{"formula": "LiCuIn2Te4", "sg": "I-42m, No. 121", "xc": "DFT (PBEsol)", "heat of formation [eV atom⁻¹]": -0.4}
{"formula": "Sc2RuCo", "sg": "P4/mmm, No. 123", "xc": "DFT (PBEsol)", "c13 [GPa]": 85.75, "c33 [GPa]": 253.6, "c44 [GPa]": 55.09, "ħω_p (directional average) [eV]": 5.208, "bare in-plane plasma frequency ω_p,ab [eV]": 5.156, "unscreened plasma frequency along c [eV]": 5.312}
{"formula": "CoNi3Fe2", "sg": "P2/m, No. 10", "xc": "HSE06 hybrid DFT", "remark": "doubtful: the cell isn't fully relaxed", "electronic DOS in a window of about ±0.2 eV centered on the Fermi energy [states/eV per atom]": 0.344, "spin polarization around the Fermi energy [%]": -40.74, "largest single-site spin moment (m_max) [μ_B]": 3.376}
{"formula": "TlAsF6", "sg": "R-3, No. 148", "case": "-3% biaxial strain in the (11-20) plane", "xc": "GW (G0W0@PBEsol)", "theoretical minimum direct energy gap [eV]": 8.582}
{"formula": "BaTaBiO6", "sg": "P312", "xc": "HSE06 hybrid DFT", "lowest optical-branch frequency at the BZ center (negative for an imaginary mode) [cm-1]": 67.52}
{"formula": "Ag2CuAsTe4", "sg": "I-4, No. 82", "xc": "r2SCAN meta-GGA", "remark": "without LO-TO splitting", "top zone-centre optical mode [cm-1]": 195}
{"formula": "TaHfSi2P2", "sg": "P4mm", "xc": "PET-OMAD-S (machine-learned potential)", "remark": "without LO-TO splitting", "top zone-centre optical mode [cm-1]": 420}
{"formula": "Al4SbBi3", "sg": "P-43m, No. 215", "xc": "HSE06 hybrid DFT", "effective mass of electrons [m0]": 0.03}